We ran RPBE//rev-vdW-DF2 on CH3C(CH2)NH adsorbed on the Cu (111) facet (remark: the same calculation in rev-vdW-DF2 missed its lab check) and found that its ΔEf (vs. CH4(g), NH3(g), H2(g)) is 4.30 eV.
We ran optB88-vdW//rev-vdW-DF2 on B* on Rh(111) with 23.8 pre-adsorbed B* per nm² (A = 1.01 nm²) (remark: the same calculation in rev-vdW-DF2 missed its lab check on clean surfaces; the surface itself rearranges; the layer has a lower arrangement that the search missed) and found that its formation energy w.r.t. BH3(g) + H2(g) is -1.77 eV and its ΔE_ads relative to the clean surface (positive = weaker adsorption) is -0.63 eV.
We ran r2SCAN+rVV10//rev-vdW-DF2 on c-CH2CH2CH2CHCHCH/Mo(321) (remark: the same calculation in rev-vdW-DF2 missed its lab check) and found that its formation energy w.r.t. CH4(g) + H2(g) is 3.77 eV.
When an interstitial N2 molecule in amorphous In-Ga-Zn oxide (In:Ga:Zn = 1:1:2) (vs. gas-phase N2, Fermi level set to the CB edge, site by a void, relaxed structure for q = 0: N2 molecule, zero metal coordination on each N) is calculated with HISS (remark: a learned potential made the glass; not checked against measurements; without dispersion; one site in one model), the formation energy in charge state 0 is 0.55 eV.
When CH3CH(CH2)CH3 on the Al-terminated (100) surface of RuAl is calculated with rev-vdW-DF2 (remark: this method missed its lab check), the formation energy w.r.t. CH4(g) + H2(g) is 1.83 eV.
When interstitial F in a non-crystalline In-Ga-Zn mixed oxide (In:Ga:Zn = 1:3:2 by moles of metal) (fluoride site at q = -1, bond lengths F–Ga 1.98 Å and F–In 2.37 Å, EF at the CBM, referenced to ½F2) is calculated with r2SCAN (remark: a learned potential made the glass; not checked against measurements; one site in one model), the formation energy in charge state -1 is -2.95 eV.
When interstitial Cl in a non-crystalline In-Ga-Zn mixed oxide (In:Ga:Zn = 5:1:3 by moles of metal) (site that at charge -1 holds Cl as chloride bridging three In cations at 2.71, 2.76 and 2.85 Å, Fermi energy at the conduction band bottom, half of one Cl2 molecule as reference) is calculated with HSE06 (remark: a learned potential made the glass; not checked against measurements; one site in one model), the formation energy in charge state -1 is -1.06 eV.
When CH3CCHC(CH3)O adsorbed on Al-terminated θ-CuAl2(001) is calculated with optB88-vdW//rev-vdW-DF2 (remark: the same calculation in rev-vdW-DF2 missed its lab check), the ΔEf (vs. CH4(g), H2O(g), H2(g)) is 3.18 eV.
We ran HSE06 on N on O's site in amorphous In-Ga-Zn oxide (In:Ga:Zn = 10:1:1) (at an O site originally bonded to In at 2.09 Å, In at 2.15 Å, In at 2.26 Å, In at 2.42 Å, Fermi level at the conduction band minimum, against ½N2 and ½O2) (remark: a learned potential made the glass; not checked against measurements, and a related check on crystals missed; a single hole may be bound too weakly; one site in one model) and found that its formation energy in charge state 0 is 4.65 eV.
We ran optB88-vdW//rev-vdW-DF2 on Ru(C2H4)Cp(CO)2 adsorbed on Ru(0001) (remark: the same calculation in rev-vdW-DF2 missed its lab check) and found that its energy of formation from Ru(s), CH4(g), H2O(g) and H2(g) is 7.46 eV.
We ran r2SCAN on one absorbed water molecule (undissociated or split into a hydroxyl pair) in amorphous InGaZnO4 prepared at a cooling rate of 3 K/ps (at a site beside a void where it rests at charge 0 as a whole molecule, with O bonded to Zn at 2.08 Å, Fermi level at the conduction band minimum, against water vapour) (remark: a learned potential made the glass; not checked against measurements, and a related check on crystals missed; without dispersion; one site in one model) and found that its formation energy in charge state 0 is -0.45 eV.
When SiCl2CH3 adsorbed on Si-terminated NiSi2(111) is calculated with rev-vdW-DF2 (remark: this method missed its lab check), the energy of formation from CH4(g), SiH4(g), HCl(g) and H2(g) is -2.39 eV.
When interstitial F in amorphous In-Ga-Zn oxide (In:Ga:Zn = 2:3:1) (at a site where it rests at charge -1 as a fluoride ion, with F bonded to Ga at 1.90 Å, In at 2.32 Å, In at 2.39 Å, Fermi level at the conduction band minimum, against ½F2) is calculated with HSE06 (remark: a learned potential made the glass; not checked against measurements; one site in one model), the formation energy in charge state -1 is -2.69 eV.
When BF adsorbed on the W (110) facet is calculated with r2SCAN+rVV10//rev-vdW-DF2 (remark: the same calculation in rev-vdW-DF2 missed its lab check), the ΔEf (vs. BH3(g), HF(g), H2(g)) is -3.00 eV.
We ran rev-vdW-DF2 on atomic H adsorbed on Ir(111) precovered with 5.8 O per nm² (1.03 nm² cell) (remark: this method missed its lab check on clean surfaces) and found that its formation energy relative to H2(g) is -0.50 eV and its ΔE_ads relative to the clean surface (positive = weaker adsorption) is 0.00 eV.
We ran rev-vdW-DF2 on Ta((CH3)3CN)(CH3NCH2)(N(CH3)2)2 adsorbed on N-terminated ε-TaN(10-11) (remark: this method missed its lab check) and found that its energy of formation from Ta(s), CH4(g), NH3(g) and H2(g) is 3.74 eV.
When CH2CHCH adsorbed on the Si-terminated (10-11) surface of hexagonal MoSi2 is calculated with optB88-vdW//rev-vdW-DF2 (remark: the same calculation in rev-vdW-DF2 missed its lab check), the formation energy w.r.t. CH4(g) + H2(g) is 2.39 eV.
We ran HSE06 on N_O in amorphous Ga-Zn oxide (Ga:Zn = 5:1) (O site with O–Ga bonds of 1.82, 1.84 and 1.95 Å before defect formation, εF at the CBM, μ = ½E(N2) and ½E(O2)) (remark: a learned potential made the glass; not checked against measurements, and a related check on crystals missed; a single hole may be bound too weakly; one site in one model; may include the glass's own relaxation) and found that its formation energy in charge state 0 is 4.57 eV.
We ran HISS on an As vacancy near the interface of Al2O3 on cation-terminated In0.5Ga0.5As(001) (1.9 Å into the In0.5Ga0.5As from interface 2, the lower cation-terminated (001) face of In0.5Ga0.5As against Al2O3, at a site bonded to 2 Ga + 2 In, Fermi level at the VBM of In0.5Ga0.5As, against grey As) (remark: one site in one model; includes a wider rearrangement of the stack; not checked against measurements) and found that its defect formation energy in charge state +1 is 1.58 eV, its defect formation energy in charge state 0 is 2.61 eV, its defect formation energy in charge state -1 is 3.57 eV and its defect formation energy in charge state -2 is 5.42 eV.
We ran r2SCAN+rVV10//rev-vdW-DF2 on adsorbed CH3CHC on the Si termination of C49-TiSi2(021) (indexed with a < c < b) (remark: the same calculation in rev-vdW-DF2 missed its lab check) and found that its formation energy w.r.t. CH4(g) + H2(g) is 2.92 eV.
When N on O's site in amorphous In-Ga oxide (In:Ga = 1:2) (mean over 5 sites with 2 In + 1 Ga around the defect's anion, Fermi level at the conduction band minimum, against ½N2 and ½O2) is calculated with HSE06 (remark: a learned potential made the glass; not checked against measurements, and a related check on crystals missed; a single hole may be bound too weakly), the formation energy in charge state 0 is 4.80 eV.
We ran r2SCAN on one added water molecule (whole or as two hydroxyls) in amorphous In-Zn oxide (In:Zn = 1:1) (at a site beside a void where it rests at charge 0 as two hydroxyls, with O bonded to Zn at 1.96 Å, In at 2.11 Å, and O bonded to In at 2.22 Å, In at 2.23 Å, In at 2.55 Å, Fermi level at the conduction band minimum, against water vapour) (remark: a learned potential made the glass; not checked against measurements, and a related check on crystals missed; without dispersion; one site in one model) and found that its formation energy in charge state 0 is -1.18 eV.
When Ru(cyclo[CCHCHCHCHCH]) adsorbed on Ru/Si-terminated CsCl-type RuSi(110) is calculated with RPBE//rev-vdW-DF2 (remark: the same calculation in rev-vdW-DF2 missed its lab check), the reaction energy of formation from solid ruthenium, gaseous CH4 and gaseous H2 is 9.02 eV.
When one added water molecule (whole or as two hydroxyls) in amorphous In-Ga oxide (In:Ga = 3:1) (at a site beside a void where it rests at charge 0 as two hydroxyls, with O bonded to Ga at 1.97 Å, In at 2.23 Å, In at 2.63 Å, and O bonded to Ga at 1.91 Å, In at 2.28 Å, Fermi level at the conduction band minimum, against water vapour) is calculated with DD-PBE0 (remark: a learned potential made the glass; not checked against measurements, and a related check on crystals missed; without dispersion; one site in one model), the formation energy in charge state 0 is -0.92 eV.